First-principles data

The (001) facet of hafnium carbide (Hf4C3) (space group C2/c) was studied in r2SCAN, where its surface energy per unit area equals 2.04 J/m2.
The (10-17) surface of LiNO3 (space group R-3c) was studied in r2SCAN, where its surface energy per unit area equals 0.27 J/m2.
intermetallic Ta2Ni5(100) surface (space group Ibam) (nonmagnetic calculation) was studied in r2SCAN, where its surface energy per unit area equals 2.54 J/m2.
The (100) facet of titanium technetium antimonide (TiTc2Sb) (space group Fm-3m) was studied in r2SCAN, where its surface energy per unit area equals 2.28 J/m2.
The (11-1) facet of copper cadmium indium selenide (CuCd2InSe4) (space group Cm) was studied in RPBE, where its surface energy per unit area equals 0.17 J/m2.
Within r2SCAN, intermetallic Hf2NbAl(111) surface (space group Cmcm) is found to have a surface energy per unit area of 2.20 J/m2.
Zr4SiC2(130) surface (space group Cmcm) was studied in r2SCAN, where its surface energy per unit area equals 1.75 J/m2.
The (110) facet of sodium copper oxide (NaCu6O8) (space group Fm-3m) was studied in r2SCAN, where its surface energy per unit area equals 0.81 J/m2.
The (11-22) surface of AlB2-type TiB2 (space group P6/mmm) was studied in r2SCAN, where its surface energy per unit area equals 3.43 J/m2.
Within r2SCAN, the (0001) facet of tantalum zinc boride (Ta2ZnB) (space group P6_3/mmc) is found to have a surface energy per unit area of 1.69 J/m2.
intermetallic TbTa2Os2(103) surface (space group I4/mmm) was studied in PBEsol, where its surface energy per unit area equals 2.20 J/m2.
Within r2SCAN, intermetallic TaNbV2Ni2(211) surface (space group Amm2) (nonmagnetic calculation) is found to have a surface energy per unit area of 2.89 J/m2.